When H at the fcc Ir Σ5 (310)[001] symmetric tilt GB (one Ir atom replaced by solute per 0.94 nm² of GB, 1.1 Å from the boundary plane) is calculated with r²SCAN (remark: this method missed its lab check; the solute relaxes over 1 Å off that site), the segregation energy from an interstitial site in bulk Ir (negative if bound) is 0.21 eV.